SbF5 (space group C2/c) by r²SCAN+rVV10 → elastic constant (C46) -0.6 GPa
Ca3La3Pt4 (space group Amm2, No. 38) by DFT (r2SCAN) → elastic constant (C44) 15.5 GPa, elastic constant (C55) 21.6 GPa, elastic constant (C66) 22.0 GPa
Hf(Se2O5)(SeO4) (space group Cc, No. 9) by DFT (r2SCAN) → elastic constant (C44) 24.2 GPa, elastic constant (C55) 35.1 GPa, elastic constant (C66) 19.6 GPa, elastic constant (C15) -0.9 GPa, elastic constant (C25) 0.0 GPa, elastic constant (C35) 2.6 GPa
NbCuGaAl (space group Pmmm) by DFT (r2SCAN) → elastic constant (C44) 107 GPa, elastic constant (C55) 86.8 GPa, elastic constant (C66) 102 GPa
InIrF6 (space group C2/m, No. 12) by r²SCAN+rVV10 → elastic constant (C11) 155 GPa, elastic constant (C12) 2.0 GPa, elastic constant (C13) 114 GPa, elastic constant (C22) 54.1 GPa, elastic constant (C23) 13.2 GPa, elastic constant (C33) 157 GPa
Ag2Zn(CO3)2 (space group R-3) by DFT (r2SCAN) → elastic constant (C15) 3.3 GPa
NiB2O4 (space group C2/c, No. 15) by r²SCAN+U → elastic constant (C11) 369 GPa, elastic constant (C12) 130 GPa, elastic constant (C13) 109 GPa, elastic constant (C22) 323 GPa, elastic constant (C23) 150 GPa, elastic constant (C33) 471 GPa
SrCa4(PO4)3F (space group P63) by DFT (r2SCAN) → elastic constant (C11) 157 GPa, elastic constant (C12) 54.6 GPa, elastic constant (C13) 60.5 GPa, elastic constant (C33) 174 GPa, elastic constant (C44) 45.4 GPa
W3MoTe6Se2 (space group P-6m2, No. 187) by r²SCAN+rVV10 → elastic constant (C11) 152 GPa, elastic constant (C12) 30.7 GPa, elastic constant (C13) 11.3 GPa, elastic constant (C33) 45.5 GPa, elastic constant (C44) 17.9 GPa
Au2(Se6)(AsF6)2 (space group P-1, No. 2) by r²SCAN+rVV10 → elastic constant (C24) -4.0 GPa, elastic constant (C25) 5.4 GPa, elastic constant (C26) 4.4 GPa, elastic constant (C34) 4.3 GPa, elastic constant (C35) -8.7 GPa, elastic constant (C36) -7.0 GPa
NaH3Se2O6 (space group P21/c) by DFT (r2SCAN) → elastic constant (C44) 22.7 GPa, elastic constant (C55) 14.9 GPa, elastic constant (C66) 14.3 GPa, elastic constant (C15) -2.6 GPa, elastic constant (C25) -4.0 GPa, elastic constant (C35) -2.0 GPa
NiCu8Au2 (space group C2/m) by DFT (r2SCAN) → elastic constant (C46) -0.8 GPa
TbAl3 (space group R-3m) by DFT (r2SCAN) → elastic constant (C11) 127 GPa, elastic constant (C12) 33.0 GPa, elastic constant (C13) 56.0 GPa, elastic constant (C33) 164 GPa, elastic constant (C44) 75.4 GPa, elastic constant (C14) -3.1 GPa
MgMn3Cl8 (space group R-3m) by r²SCAN+U+rVV10 → elastic constant (C11) 70.3 GPa, elastic constant (C12) 21.2 GPa, elastic constant (C13) 9.7 GPa, elastic constant (C33) 25.7 GPa, elastic constant (C44) 6.4 GPa, elastic constant (C14) 1.7 GPa
CuCrO4 (space group Imma, No. 74) by r²SCAN+rVV10 → elastic constant (C11) 266 GPa, elastic constant (C12) 69.9 GPa, elastic constant (C13) 51.5 GPa, elastic constant (C22) 140 GPa, elastic constant (C23) 43.8 GPa, elastic constant (C33) 51.0 GPa
Mg4Pd2Ag (space group R-3m, No. 166) by DFT (r2SCAN) → elastic constant (C11) 119 GPa, elastic constant (C12) 62.4 GPa, elastic constant (C13) 49.9 GPa, elastic constant (C33) 102 GPa, elastic constant (C44) 27.6 GPa, elastic constant (C14) 1.6 GPa
Ba2PdAl2 (space group R-3m, No. 166) by DFT (r2SCAN) (remark: elastically unstable) → elastic constant (C11) 84.4 GPa, elastic constant (C12) 28.8 GPa, elastic constant (C13) 0.6 GPa, elastic constant (C33) 28.7 GPa, elastic constant (C44) -2.3 GPa, elastic constant (C14) -0.7 GPa
LaZnFeSnO6 (space group Pc, No. 7) by r²SCAN+U → elastic constant (C11) 290 GPa, elastic constant (C12) 96.1 GPa, elastic constant (C13) 131 GPa, elastic constant (C22) 149 GPa, elastic constant (C23) 127 GPa, elastic constant (C33) 253 GPa
C2H9Ag2N2S3Sb (space group Pc, No. 7) by r²SCAN+rVV10 → elastic constant (C44) 9.4 GPa, elastic constant (C55) 13.7 GPa, elastic constant (C66) 9.3 GPa, elastic constant (C15) -0.7 GPa, elastic constant (C25) 0.1 GPa, elastic constant (C35) 2.3 GPa
Ba5SnTe6 (space group C2/m) by r²SCAN+rVV10 → elastic constant (C46) 12.4 GPa
SrAg2MnV2O8 (space group C2/c, No. 15) by r²SCAN+U → elastic constant (C44) 29.8 GPa, elastic constant (C55) 31.2 GPa, elastic constant (C66) 36.4 GPa, elastic constant (C15) 11.4 GPa, elastic constant (C25) 8.8 GPa, elastic constant (C35) -5.1 GPa
NbWSeS3 (space group Pm, No. 6) by r²SCAN+rVV10 → elastic constant (C46) 3.9 GPa
YNiRuGa2 (space group I-4m2, No. 119) by DFT (r2SCAN) → elastic constant (C11) 163 GPa, elastic constant (C12) 105 GPa, elastic constant (C13) 98.9 GPa, elastic constant (C33) 176 GPa, elastic constant (C44) 46.6 GPa, elastic constant (C66) 73.7 GPa
La3BeScS7 (space group P63, No. 173) by DFT (r2SCAN) → elastic constant (C11) 106 GPa, elastic constant (C12) 34.5 GPa, elastic constant (C13) 37.3 GPa, elastic constant (C33) 85.1 GPa, elastic constant (C44) 32.5 GPa
Ca5Si3F (space group I4/mcm) by DFT (r2SCAN) → elastic constant (C11) 101 GPa, elastic constant (C12) 22.2 GPa, elastic constant (C13) 29.7 GPa, elastic constant (C33) 80.1 GPa, elastic constant (C44) 39.7 GPa, elastic constant (C66) 37.1 GPa
C5H8N2O5 (space group P-1, No. 2) by r²SCAN+rVV10 → elastic constant (C44) 9.9 GPa, elastic constant (C55) 7.6 GPa, elastic constant (C66) 9.0 GPa, elastic constant (C14) -1.7 GPa, elastic constant (C15) -3.6 GPa, elastic constant (C16) -3.7 GPa
H (space group P63/mmc, No. 194) by r²SCAN+rVV10 → elastic constant (C11) 1.6 GPa, elastic constant (C12) 0.0 GPa, elastic constant (C13) 0.0 GPa, elastic constant (C33) 2.3 GPa, elastic constant (C44) 0.7 GPa
YMoB4 (space group Pbam, No. 55) by DFT (r2SCAN) → elastic constant (C11) 493 GPa, elastic constant (C12) 84.5 GPa, elastic constant (C13) 99.1 GPa, elastic constant (C22) 488 GPa, elastic constant (C23) 108 GPa, elastic constant (C33) 425 GPa
C8H18N2S (space group P-1, No. 2) by r²SCAN+rVV10 → elastic constant (C44) 5.5 GPa, elastic constant (C55) 3.7 GPa, elastic constant (C66) 5.7 GPa, elastic constant (C14) 1.2 GPa, elastic constant (C15) 0.2 GPa, elastic constant (C16) -1.3 GPa
alpha-CuNb2O6 by DFT (r2SCAN) → elastic constant (C11) 254 GPa, elastic constant (C12) 96.6 GPa, elastic constant (C13) 80.4 GPa, elastic constant (C22) 179 GPa, elastic constant (C23) 80.7 GPa, elastic constant (C33) 167 GPa
Y5NbN6 (space group C2/m, No. 12) by DFT (r2SCAN) → elastic constant (C11) 374 GPa, elastic constant (C12) 95.8 GPa, elastic constant (C13) 99.8 GPa, elastic constant (C22) 375 GPa, elastic constant (C23) 100 GPa, elastic constant (C33) 372 GPa
Ag3VO4 (space group Pmn21, No. 31) by DFT (r2SCAN) (remark: elastically unstable) → elastic constant (C11) 87.2 GPa, elastic constant (C12) 59.9 GPa, elastic constant (C13) 57.9 GPa, elastic constant (C22) 66.0 GPa, elastic constant (C23) 51.5 GPa, elastic constant (C33) 67.7 GPa